Computed values

r²SCAN predicts that MgZn$_{2}$WO$_{6}$ in R3, no. 146 has a formation enthalpy of -2.18 eV/atom. HSE06 gives Ga$_{2}$InAs$_{3}$ in P3m1, no. 156 a computed energy band gap of 0.69 eV. LDA predicts that InAl$_{3}$SbAs$_{3}$ in P3m1, no. 156 has a cell volume per atom of 25.2 Å³/atom. PET-OMAD-S (machine-learned potential) gives Sn$_{3}$Ge$_{3}$SiC in Pm, no. 6 a cell volume per atom of 23.6 Å³/atom. SevenNet-0 (machine-learned potential) predicts that NbAsS in Immm (-3% uniaxial strain along [001]) (remark: without LO-TO splitting) has an ω$_{max}$(Γ) of 301 1/cm. r²SCAN gives KNaLi$_{2}$S$_{2}$ in P4mm, no. 99 a cell volume per atom of 19.7 Å³/atom. r2SCAN+D4 gives Si2SeS3 in P21 a formation energy referenced to the P21/c phases of SiS$_{2}$ and SiSe$_{2}$ of 4.901 meV per atom. HSE06 gives ScMn2Si2 in I4/mmm (remark: doubtful) a formation enthalpy of -0.43 eV/atom. r²SCAN predicts that kesterite Ag$_{2}$ZnSiS$_{4}$ has a density ρ of 4.371 g/cm3, an average nearest-neighbor distance of 2.268 Å, a cell length a of 5.705 Å, a c of 10.21 Å and an average Si-site bond length (4 nearest neighbors) of 2.137 Å. Measurements on Ag2ZnSiS4 (monoclinic, Pc) find a density of 4.366 g/cm³ (calculated from X-ray cell). GGA-PBEsol gives Ba$_{2}$GaO$_{3}$Cl in P4/nmm, no. 129 a lowest q = 0 optical phonon frequency ν$_{opt}$ (minus sign if imaginary) of 41.05 1/cm, a mean electronic dielectric constant ε$_{∞}$ of 4.323, a n$_{∞}$ (orientational average) of 2.079 and a double refraction (n$_{e}$ − n$_{o}$) of -0.079. PBE0 gives wurtzite InSb in P6$_{3}$mc, no. 186 (under uniaxial strain of +1.5% in the [0001] direction, other dimensions fixed) a computed smallest valence-to-conduction band gap at the same k-point of 0.832 eV, a strain energy per atom of 1.261 meV per atom and a uniaxial stress (tension positive) of 1.608 GPa. Measurements on unstrained InSb (sphalerite, F-43m) find a band gap of 0.18 eV (at Γ). BEEF-vdW gives ScAu$_{2}$Ga in Fm-3m, no. 225 a formation enthalpy of -0.57 eV/atom. SevenNet-0 (machine-learned potential) gives Ga$_{3}$In$_{2}$P$_{4}$Sb in Cm, no. 8 (constrained to the Ga$_{3}$In$_{2}$As$_{4}$Sb lattice) a lowest q = 0 optical phonon frequency ν$_{opt}$ (minus sign if imaginary) of 59.32 1/cm. GGA-PBEsol predicts that AlInGa4P4Sb2 in P1 (remark: doubtful: it relaxed to a cell whose proportions differ from the given one's by over 8%) has a formation enthalpy of -0.27 eV/atom. r²SCAN gives SiGe in R-3m, no. 166 a cell volume per atom of 21.4 Å³/atom. r2SCAN+D3(BJ) gives HfSiO$_{4}$ in I4$_{1}$/amd, no. 141 a formation enthalpy of -3.49 eV/atom. In experiments on it, the formation enthalpy is -2050.6 kJ/mol (hafnon (zircon structure), 298 K, drop solution calorimetry). AM05 gives KLiHgF6 in P312 an electronic DOS in a window of about ±0.2 eV centered on the Fermi energy of 1.132 states/eV per atom. PBEsol+U predicts that anhydrous copper nitroprusside (FeCuC$_{5}$N$_{6}$O) ((001)-plane biaxial strain: +1.2%) has a net spin moment of 0.07 μB/atom. SG4 predicts that SrPdAg4 in P-6m2 (-3% biaxial strain in the (10-10) plane) has a cell volume per atom of 19.6 Å³/atom. TPSSh gives GaAl$_{4}$PN$_{4}$ in P1, no. 1 a computed energy band gap of 2.87 eV. BEEF-vdW predicts that Sr$_{2}$CrNbO$_{6}$ in C2/m, no. 12 (under uniaxial strain of +2% in the [010] direction) (remark: not the ground state) has a net spin moment of 0.30 μB/atom. GGA-PBEsol predicts that MgMnC$_{2}$O$_{6}$ in R-3, no. 148 ((10-10)-plane biaxial strain: -1%) has a net spin moment of 0.50 μB/atom. optPBE-vdW gives MgZn2S3 in P3m1 (-0.5% biaxial strain in the (0001) plane) a strain energy per atom of 0.548 meV per atom and a mean biaxial stress (tension positive) of -0.641 GPa. r²SCAN predicts that O3-LiMoO$_{2}$ has a lowest q = 0 optical phonon frequency ν$_{opt}$ (minus sign if imaginary) of 266.4 1/cm.